Simulation summary

| Formula | System | Functional | Remark | net Bader charge of the oxygen atom in the ground state [e] | QTAIM charge of O in the presence of the core hole, including the hole's charge [e] |
|---|---|---|---|---|---|
| TMS-functionalized α-cristobalite SiO2(101) with 2.4 O-TMS and 2.4 OH per nm² | surface O atom (bonded to H and Si, and to Si of the adsorbate; 3.3 Å below the adsorbate-free surface's top heavy atom) beside intact adsorbed SiCl2, surface coverage 0.61 nm⁻² | r²SCAN on r²SCAN+rVV10 geometries | one of several forms of this termination; at best metastable, as a reacted form is lower | -1.52 | -0.94 |